Computed values

r2SCAN predicts that Ni2ZnTi (space group Fm-3m) has an elastic constant C44 of 104.5 GPa and a Poisson's ratio (Hill average) of 0.355. PBEsol gives AlTaO4 (space group Cmc21, No. 36) (biaxially strained by +0.75% in the (001) plane) a longest distance from Ta to its first shell of neighbours of 2.025 Å and a strain normal to the (001) plane of -0.854 %. SevenNet-l3i5+D3(BJ) (machine-learned potential) gives GeC3O8 (space group C2) a formation energy of -1.04 eV per atom. MACE-MPA-0 (machine-learned potential) predicts that MgLa2GeO6 (space group P4/mmm, No. 123) has a volume of 11.9 Å³ per atom. PBE+D3(BJ) predicts that Ca4PSbO (space group I4mm, No. 107) has a hole mass (harmonic mean over directions) of 0.325 m_e. PBE predicts that ZrFe6Ge6 (space group P6/mmm, No. 191) (AFM, alternating (0001) planes) has a net magnetic moment of 0.00 μB per atom. PET-OMAD-S (machine-learned potential) gives Tl2ClBr (space group R-3m, No. 166) a volume of 33.4 Å³ per atom. HSE06@PBE gives BSb (space group F-43m) a calculated smallest direct gap of 3.286 eV.